[HSE06 on r2SCAN geometries] amorphous In-Zn oxide (In:Zn = 1:1), H atom (neighbours Zn at 1.68 Å (which has 3 O), In at 2.08 Å (5 O); nearest O at 2.74 and 2.76 Å) at an O vacancy holding one H (charge +1; as H on metal; the missing O was bonded to 2 In and 2 Zn; nearest metals Zn at 1.9 Å, In at 2.1 Å, Zn at 2.6 Å, In at 3.0 Å and In at 3.6 Å) (remark: such values missed their lab check, which had only other elements; a learned potential made the glass): ²H quadrupole coupling constant C_Q = 0.047 MHz, asymmetry parameter η of the electric field gradient tensor = 0.36
[LAK on r2SCAN geometries] amorphous In-Ga-Zn-O (In:Ga:Zn = 3:1:1), H atom (of a hydroxyl; nearest O at 1.023 and 1.45 Å; its O has Ga at 1.88 Å (which has 4 O), Zn at 2.15 Å (5 O), In at 2.32 Å (6 O)) at interstitial H (charge +1; as a hydroxyl; nearest metals In at 2.5 Å, Ga at 2.6 Å, Zn at 2.6 Å, In at 2.6 Å and In at 2.7 Å) (remark: such values missed their lab check, which had only other elements; a learned potential made the glass): ²H quadrupole coupling constant C_Q = 0.135 MHz, asymmetry parameter η of the electric field gradient tensor = 0.05